First-principles data

PBEsol+DMFT predicts that a (110)-oriented surface of RhNi4 intermetallic (space group I4/m) (d_slab = 11.9 Å) has a largest long-lived d-shell local moment in the paramagnetic state of 0.653 Bohr magnetons, a maximum instantaneous local moment of a d shell of 1.236 Bohr magnetons and a quasiparticle mass renormalization of 2.122.

DFT-PBEsol predicts that chalcopyrite silver aluminum sulfide has a VRH shear modulus G of 21.12 GPa, an E_VRH of 57.90 GPa, a second-order elastic constant C11 of 95.55 GPa, a second-order elastic constant C12 of 66.20 GPa, a second-order elastic constant C13 of 65.16 GPa and a second-order elastic constant C33 of 88.67 GPa.

hybrid DFT (HSE06) gives Te_{I} (next to 3 K, 2 Na and 1 Tl) in potassium sodium thallium iodide (K2NaTlI4) (space group P2/m) (substitution level 1/16) a calculated widest gap in the density of states around E_F of 2.596 eV, a calculated occupied-unoccupied gap of 1.194 eV, a M_tot per cell of 1 Bohr magnetons and a largest local spin magnetic moment μ_spin of 0.455 Bohr magnetons.

DFT (r2SCAN) gives neutral Ag_{As} in AgAsO3 (space group R-3) (supercell of 30 atoms) a calculated widest gap in the density of states around E_F of 0.704 eV and a calculated occupied-unoccupied gap of 0.704 eV.